First-principles data

r2SCAN+rVV10 predicts that Ag3Te2Se4 (C2/m) has an interband imaginary permittivity ε″ at 3 eV of 10 and an interband imaginary permittivity ε″ at 5 eV of 5.9.